According to PBEsol ΔSCF on r²SCAN+rVV10 geometries, a C atom (in a molecule with no bond to the surface; bonded to 3 C and Hf; one of 2 alike) of intact adsorbed Hf(MeCp)2Me(OMe) on α-cristobalite SiO2(101) with 2.4 OSiMe3 and 2.4 OH per nm² (coverage 0.61 per nm²) (remark: not checked against measurements; one of several forms of this termination) has a core-level C 1s binding-energy shift (relative to C bonded to 3 C and Hf in gaseous Hf(MeCp)2Me(OMe)) of -0.95 eV.